Within r2SCAN+rVV10, a-Hf0.62Si0.38OxNy (N/(N+O) = 0.41) (remark: a learned potential made the glass) is found to have an isochoric specific heat capacity from harmonic phonons at 100 K of 0.122 J/g·K, an isochoric specific heat capacity from harmonic phonons at 150 K of 0.184 J/g·K, an isochoric specific heat capacity from harmonic phonons at 200 K of 0.235 J/g·K, an isochoric specific heat capacity from harmonic phonons at 250 K of 0.277 J/g·K, an isochoric specific heat capacity from harmonic phonons at 300 K of 0.310 J/g·K and an isochoric specific heat capacity from harmonic phonons at 400 K of 0.355 J/g·K. Within r2SCAN+rVV10, amorphous Si78Al14B8 oxynitride with 14% N (remark: a learned potential made the glass) is found to have an isochoric specific heat capacity from harmonic phonons at 100 K of 0.246 J/g·K, an isochoric specific heat capacity from harmonic phonons at 150 K of 0.401 J/g·K, an isochoric specific heat capacity from harmonic phonons at 200 K of 0.533 J/g·K, an isochoric specific heat capacity from harmonic phonons at 250 K of 0.646 J/g·K, an isochoric specific heat capacity from harmonic phonons at 300 K of 0.742 J/g·K and an isochoric specific heat capacity from harmonic phonons at 400 K of 0.888 J/g·K. Within r2SCAN+rVV10, a-Al0.77Ge0.13B0.1O1.565 (remark: a learned potential made the glass) is found to have an isochoric specific heat capacity from harmonic phonons at 100 K of 0.211 J/g·K, an isochoric specific heat capacity from harmonic phonons at 150 K of 0.371 J/g·K, an isochoric specific heat capacity from harmonic phonons at 200 K of 0.512 J/g·K, an isochoric specific heat capacity from harmonic phonons at 250 K of 0.628 J/g·K, an isochoric specific heat capacity from harmonic phonons at 300 K of 0.722 J/g·K and an isochoric specific heat capacity from harmonic phonons at 400 K of 0.853 J/g·K. Within r2SCAN+rVV10, a-B78N22 (2.094 g/cm3) (remark: a learned potential made the glass; the alloy has partly unmixed) is found to have an isochoric specific heat capacity from harmonic phonons at 500 K of 1.54 J/g·K and an isochoric specific heat capacity from harmonic phonons at 600 K of 1.69 J/g·K. a-Al0.71B0.29O1.5 was studied in r2SCAN+rVV10 (remark: a learned potential made the glass), where its isochoric specific heat capacity from harmonic phonons at 500 K equals 1.07 J/g·K and its isochoric specific heat capacity from harmonic phonons at 600 K equals 1.14 J/g·K. Within r2SCAN+rVV10, amorphous Hf65Al20Si15 oxynitride with 50% N (remark: a learned potential made the glass) is found to have an isochoric specific heat capacity from harmonic phonons at 500 K of 0.366 J/g·K and an isochoric specific heat capacity from harmonic phonons at 600 K of 0.382 J/g·K. Within r2SCAN+rVV10, amorphous Si70K30 oxide (remark: a learned potential made the glass; the cells have voids) is found to have an isochoric specific heat capacity from harmonic phonons at 500 K of 0.920 J/g·K and an isochoric specific heat capacity from harmonic phonons at 600 K of 0.971 J/g·K. amorphous Si53Al40Zr7 oxide was studied in r2SCAN+rVV10 (remark: a learned potential made the glass), where its isochoric specific heat capacity from harmonic phonons at 100 K equals 0.244 J/g·K, its isochoric specific heat capacity from harmonic phonons at 150 K equals 0.395 J/g·K, its isochoric specific heat capacity from harmonic phonons at 200 K equals 0.523 J/g·K, its isochoric specific heat capacity from harmonic phonons at 250 K equals 0.628 J/g·K, its isochoric specific heat capacity from harmonic phonons at 300 K equals 0.714 J/g·K and its isochoric specific heat capacity from harmonic phonons at 400 K equals 0.841 J/g·K.